compound, symmetry, system, functional, result
orthorhombic ordered Si0.5Ge0.25Sn0.25, "Pmm2, no. 25", -, GGA-PBE, longest distance from Ge to its first shell of neighbours 2.629 Å
Ni2GeSi, Pmn21, +3% biaxial strain in the (001) plane, GGA-PBE, longest distance from Ge to its first shell of neighbours 2.875 Å; strain normal to the (001) plane -3.342 %